{"formula": "Ca6 Lu2 O9", "sg": "#164", "xc": "r²SCAN", "incompressibility [GPa]": 127}
{"formula": "Ge3 Na2 P3", "sg": "#12", "xc": "r²SCAN", "incompressibility [GPa]": 34}